r2SCAN+D3(BJ)-ATM gives ordered K0.2Na0.8I (Immm, orthorhombic) a formation enthalpy of -1.70 eV/atom. WC gives ordered HgS0.5Se0.5 (I-42d, tetragonal) (remark: doubtful: it includes the strain energy of another functional's geometry) a formation enthalpy of -0.21 eV/atom. optB88-vdW gives Ge2Lu2Mg (P4/mbm, tetragonal) (remark: doubtful: it includes the strain energy of another functional's geometry) a formation enthalpy of -0.64 eV/atom. PET-OMat-S (machine-learned potential) gives D019 Ti3Sn (P63/mmc) a formation enthalpy of -0.31 eV/atom.